When the first intermediate along the pathway for aqueous Ga–Sb cleavage by HBr in GaSb modeled as the Ga(OH)2(H2O)-SbH2 cluster (3 further explicit waters, etchant at 1 mol/L, its parts already together, a path on which the metal first binds the new group; at this point: with the bond whole and a new group other than water on the metal) is calculated with ωB97M-V/SMD//B3LYP-D4, the WBI of the Ga–Sb bond to the leaving group is 0.99, the partial charge on the central Ga from IAO population analysis is 0.76 e, the charge of the departing Sb atom in the intrinsic atomic orbital basis is 0.17 e and the Ga-Br WBO (newly formed bond) is 0.83.